PBE0-D3(BJ)//ωB97X-D3(BJ) predicts that the gas-phase protolysis Ru(CH2CHCH2)2(cod) + HI → Ru(CH2CHCH2)(cod)I + CH3CHCH2 (cod: 1,5-cyclooctadiene) (remark: the same calculation in ωB97M-V missed its lab check on transition metals' reaction enthalpies) has a heat of reaction ΔH at 298 K of -40.8 kJ/mol.